Computed values

We ran HLE16 on SbInO3 in Pnma, orthorhombic and found that its mean electronic relative permittivity is 4.836 and its long-wavelength refractive index (mean over directions) is 2.199. We ran SevenNet-0 (machine-learned potential) on Sn2Ni in Fm-3m, cubic and found that its volume is 20.8 Å³ per atom.